{"compound": "a single Ir adatom at a close-packed step of Rh(100)", "method": "transition-state theory on PBEsol", "remark": "the same calculation in r2SCAN+rVV10 missed its lab check on barriers", "Γ_hop per path on the terrace at 25 °C [s⁻¹]": 3.9e-10, "Γ_hop per path on the terrace at 100 °C [s⁻¹]": 9.1e-06, "Γ_hop per path on the terrace at 250 °C [s⁻¹]": 0.87, "Γ_hop per path on the terrace at 400 °C [s⁻¹]": 500}
{"compound": "β-Ga2O3", "space_group": "C2/m, #12", "system": "point defect Cu(Ga), Ga_oct site, q = 0, total spin moment 2 μ_B per defect, 1×10²⁰ defects cm⁻³", "method": "PBEsol (partly with r2SCAN force constants) + T-matrix and Boltzmann transport", "remark": "the same calculation in r2SCAN missed its lab check; leaves out scattering by the defect's spin or reorientation", "average inverse relaxation time for phonon-defect scattering at 1.5 THz (force-constant change ΔK only) [ns⁻¹]": 0.35, "average inverse relaxation time for phonon-defect scattering at 2 THz (force-constant change ΔK only) [ns⁻¹]": 1.1, "average inverse relaxation time for phonon-defect scattering at 3 THz (force-constant change ΔK only) [ns⁻¹]": 3.8, "average inverse relaxation time for phonon-defect scattering at 4 THz (force-constant change ΔK only) [ns⁻¹]": 19, "average inverse relaxation time for phonon-defect scattering at 6 THz (force-constant change ΔK only) [ns⁻¹]": 24}
{"compound": "W_Ni substitution at the Σ3 (112)[1-10] STGB in CsCl-type NiAl", "system": "1.24 at/nm² of solute", "method": "LAK + Landauer transport", "remark": "the same calculation in r2SCAN missed its lab check on pure metals' clean boundaries; may not be converged", "solute contribution to the specific grain boundary resistance [fΩ m²]": 0.331, "RA product [fΩ m²]": 0.637, "mean electron reflection probability [%]": 40.0, "ballistic Landauer conductance per unit area [×10¹⁵ S/m²]": 0.6269}
{"compound": "Ir(111) surface with a 1/4 ML (2×2) oxygen overlayer in fcc hollow sites", "system": "C atom (in C4H10AlO; bonded to 3 H and C; C-C 1.52 Å) of reacted AlMe2(OiPr) (split into C4H10AlO (on Ir and O) and CH3 (on O)), coverage 0.98 × 10¹⁴ cm⁻²", "method": "RPBE ΔSCF on r2SCAN+rVV10 geometries", "remark": "not checked against measurements; other products may be lower", "core-level C 1s binding-energy shift (relative to C bonded to 3 H and C in gaseous AlMe2(OiPr), after adding the adsorbate-free surface's work function) [eV]": -0.52}
{"compound": "zinc-blende AlAs", "space_group": "F-43m", "system": "C on Al's site, charge -1", "method": "HSE06", "remark": "from a small supercell, whose images affect the defect strongly", "C–As distance to the 4 nearest As neighbors [angstrom]": 2.21}
{"compound": "CO adsorbed on chlorinated rutile TiO2(110), with 2.6 terminal Cl and 2.6 bridging Cl per nm²", "system": "coverage 0.87 per nm², intact", "method": "rev-vdW-DF2//r2SCAN+rVV10", "remark": "not checked against measurements; depends on the slab's thickness", "adsorption energy, defined as E(adsorbate/surface) − E(surface) − E(free adsorbate) [eV]": -0.51}
{"compound": "the reaction H2O* + F* → HF* + OH* on Mo(110) precovered with 10.7 F per nm²", "system": "1.12 nm² cell", "method": "r2SCAN+rVV10//rev-vdW-DF2", "remark": "the same calculation in rev-vdW-DF2 missed its lab check on clean surfaces' barriers; an adsorbed state may be short-lived; the layer has a lower arrangement that the search missed; the layer rearranges into a higher form than its reference, and a lower one may exist", "activation barrier for the back reaction starting from separately adsorbed products [eV]": 0.66}
{"compound": "OH/H-terminated Si(100)-(2×1) (one of each per dimer, all OH on the same side of the dimer row)", "system": "band of the Mo-O stretch of O bonded to Mo and Si (mixed with the Si-O stretch of O bonded to Mo and Si; motion of the slab's own bonds; one mode per cell) at the reacting site after the step O-H* + MoO2Cl2 → O-MoO2Cl* + HCl, 1.2 nm² surface cell", "method": "PBEsol", "remark": "not checked against measurements; the product may have lower forms", "out-of-plane IR intensity per cell [km/mol]": 0.4}
{"compound": "SrNi2Ge", "space_group": "P6_3/mmc, #194", "method": "RPBE", "remark": "not checked against measurements", "squared Drude plasma frequency (ħω_p)² along a [eV²]": 37.7, "ħ²ω_p² (Drude, E ∥ c) [eV²]": 2.96}
{"compound": "atomic F adsorbed on InP(100)-(2×2), ending in P dimers with one H each", "system": "coverage 0.72 per nm²", "method": "RPBE-D3//r2SCAN+rVV10", "remark": "not checked against measurements; a bond of the surface opens", "adsorption energy, defined as E(adsorbate/surface) − E(surface) − E(free adsorbate) [eV]": -3.26, "E_ads (vs. ½ F2) [eV]": -2.28}
{"compound": "gas-phase reaction Co(iPr-fmd)2 → Co(iPr-fmd) + iPr-fmd", "system": "iPr-fmd: N,N'-diisopropylformamidinato", "method": "a collision-limit estimate on ωB97M(2)//PBE0-D3(BJ)", "remark": "not checked against measurements", "upper-bound log10 k(p→∞) at 200 °C, with k in s⁻¹": -23.1, "upper-bound log10 k(p→∞) at 300 °C, with k in s⁻¹": -15.4, "upper-bound log10 k(p→∞) at 400 °C, with k in s⁻¹": -10.0}
{"compound": "gaseous Si(nBu)F2", "system": "name: butyldifluorosilicon", "method": "ωB97M-V//ωB97X-D3(BJ)", "contribution of silicon 3p atomic orbitals to the molecular orbital that loses an electron on vertical ionization [%]": 41, "contribution of silicon 3s atomic orbitals to the molecular orbital that loses an electron on vertical ionization [%]": 22, "contribution of carbon 2p atomic orbitals to the molecular orbital that loses an electron on vertical ionization [%]": 13, "contribution of fluorine 2p atomic orbitals to the molecular orbital that loses an electron on vertical ionization [%]": 11, "contribution of hydrogen 1s atomic orbitals to the molecular orbital that loses an electron on vertical ionization [%]": 5, "residual weight of the vertically ionized orbital after projecting out the occupied free-atom shells [%]": 6}
{"compound": "La3Pd4Zn4", "space_group": "Immm, #71", "system": "relaxed using the r2SCAN functional, a the shortest axis and c the longest", "method": "HSE06 + Boltzmann transport with a constant relaxation time", "remark": "the same calculation in r2SCAN missed its lab check on Hall coefficients for a constant mean free path", "normal Hall coefficient at 295 K (low field along a, negative for n-type conduction) [×10⁻¹⁰ m³/C]": -2.64, "ordinary R_H (B ∥ b, B → 0, 295 K) [×10⁻¹⁰ m³/C]": 0.627, "ordinary Hall coefficient R_0 in the low-field limit (T = 295 K, H ∥ c, negative for electrons) [×10⁻¹⁰ m³/C]": -0.763, "direction-averaged ordinary low-field Hall coefficient R_H at 295 K (negative for electrons) [×10⁻¹⁰ m³/C]": -0.926}
{"compound": "In(OSiH3)(g) + e⁻ → In(g) + SiH3O⁻(g)", "method": "r2SCAN-D4//ωB97X-D3(BJ)", "remark": "not checked against measurements", "E_th (thermochemical, 0 K) [eV]": 1.21}
{"compound": "amorphous In-Ga-Zn-O (In:Ga:Zn = 1:2:1)", "system": "O atom (bonded to 2 Ga and 1 Zn; 3.10 Å from the defect) at an O vacancy holding one H (charge -1; as H on metal; the missing O was bonded to 1 In and 2 Ga; nearest metals Ga at 1.9 Å, In at 2.5 Å, Ga at 2.7 Å, In at 3.0 Å and In at 3.6 Å)", "method": "LAK on r2SCAN geometries", "remark": "such values missed their lab check; a learned potential made the glass; metals trap two of the electrons, and in HSE06 such forms are almost never as stable as charge +1; includes a lasting rearrangement of the glass", "¹⁷O quadrupolar coupling constant C_Q [MHz]": 5.04}
{"compound": "amorphous In-Ga-Zn-O (In:Ga:Zn = 2:1:1)", "system": "Zn atom (bonded to 4 O; 2.69 Å from the defect) at interstitial H (charge -1; as a hydroxyl; nearest metals Ga at 2.4 Å, In at 2.5 Å, In at 2.6 Å, Zn at 2.7 Å and In at 3.0 Å)", "method": "HSE06 on r2SCAN geometries", "remark": "such values missed their lab check; a learned potential made the glass; it may ionize in a larger cell; metals trap two of the electrons, and in HSE06 such forms are almost never as stable as charge +1; the sign means little, as η is near 1", "electric quadrupole interaction constant C_Q(⁶⁷Zn) [MHz]": 26.2}
{"compound": "a-SiC:H (42 at.% H, Si40C44H60)", "system": "one CH4 molecule, closest guest–host pair H···H at 1.59 Å, in one cell's bottleneck centred 1.55 Å from the nearest atom of the glass without the guest", "method": "PBE0-D3(BJ) on r2SCAN+rVV10 geometries", "remark": "not checked against measurements; the glass is a bond-switching model", "E_TS − E_gas for permeation (TS: highest point of the easiest path through the glass, gas: free-gas reference state) [eV]": 1.42, "diffusion barrier (highest point on the lowest-barrier path through the glass, relative to the lowest-energy site) [eV]": 1.40}
{"compound": "amorphous GeS2 network", "system": "one H2 molecule, diffusion bottleneck in a single cell, its center 2.71 Å from the closest atom of the guest-free glass, closest contact d(H–S) = 2.71 Å", "method": "transition-state theory on r2SCAN+rVV10", "remark": "not checked against measurements; a learned potential made the glass; uncertain by an order of magnitude or more; a real film may be far more permeable", "log10 permeability coefficient (mol m⁻¹ s⁻¹ Pa⁻¹) for that cell at 25 °C, dilute gas": -16.1, "log10 permeability coefficient (mol m⁻¹ s⁻¹ Pa⁻¹) for that cell at 200 °C, dilute gas": -15.0, "log10 permeability coefficient (mol m⁻¹ s⁻¹ Pa⁻¹) for that cell at 400 °C, dilute gas": -14.3}
{"compound": "HfZrO4", "space_group": "Pc, #7", "system": "(H(i)–Si(Hf)) defect complex, polar orthorhombic phase, Hf and Zr in alternate (001) planes, charge -1, C1 symmetry, local vibrational mode: the 6th highest of 6, mainly a stretch of O-Si", "method": "r²SCAN", "remark": "its lab check passed, but had no case like this", "²⁸Si→³⁰Si isotope shift of the harmonic frequency for the defect's Si atom [1/cm]": -8.9, "harmonic isotopic shift on replacing ¹⁶O with ¹⁸O at a site 1.66 Å from the defect's Si [1/cm]": -25.4}
{"compound": "orthorhombic Ni3Sb", "system": "upper face (010), I along [100], single grain, diffuse surfaces (p = 0), lattice parameters with a less than b", "method": "r2SCAN + a Boltzmann size-effect model", "remark": "not checked against measurements; its bulk resistivity comes from a calculation that missed its lab check", "electrical resistivity at T = 295 K for a square cross-section interconnect line with 5 nm width [μΩ-cm]": 20.3, "electrical resistivity at T = 295 K for a square cross-section interconnect line with 10 nm width [μΩ-cm]": 14.4, "electrical resistivity at T = 295 K for a square cross-section interconnect line with 20 nm width [μΩ-cm]": 11.5}
{"compound": "SrHg2In2", "space_group": "I4/mmm, #139", "system": "r²SCAN geometry", "method": "r²SCAN", "(ρ₀λ)_a, constant mean free path [×10⁻¹⁶ Ω m²]": 13.3, "c-axis ρ₀λ figure of merit in the constant-mean-free-path approximation [×10⁻¹⁶ Ω m²]": 18.5, "ρ_0λ from the directionally averaged conductivity in the constant-mean-free-path approximation [×10⁻¹⁶ Ω m²]": 14.6}
{"compound": "five-coordinate site of α-AlF3(01-12)", "system": "reaction Al(NMe2)2* + F* + Ga(NMe2)3(g) → Al(NMe2)3* + GaF(NMe2)2(g) at a top Al atom (originally bonded to 5 F), 1.92 nm² supercell", "method": "r2SCAN+rVV10", "remark": "not checked against measurements; a state may be metastable", "reaction energy of the ligand's uptake [eV]": 0.66}
{"compound": "an isolated pair of neutral Zn and Zr atoms", "system": "lowest electronic state found, spin-unrestricted", "method": "scalar-relativistic r2SCAN", "number of unpaired electrons (n_α − n_β) at r = 0.3 Å": 2, "number of unpaired electrons (n_α − n_β) at r = 0.35 Å": 2, "number of unpaired electrons (n_α − n_β) at r = 0.4 Å": 2, "number of unpaired electrons (n_α − n_β) at r = 0.45 Å": 2, "number of unpaired electrons (n_α − n_β) at r = 0.5 Å": 2, "number of unpaired electrons (n_α − n_β) at r = 0.6 Å": 4}
{"compound": "α-cristobalite SiO2(101) surface with 4.9 NH2/nm²", "system": "band of the rock of CH3 bonded to Si (the 2nd highest in wavenumber of 3 such; 2 modes per cell) at the reacting site after the step N-H* + SiMe3(NMe2) → N-SiMe3* + HNMe2, 1.6 nm² surface cell", "method": "PBEsol", "remark": "not checked against measurements; one of several forms of this termination; the product may have lower forms", "out-of-plane IR intensity per cell [km/mol]": 2.3}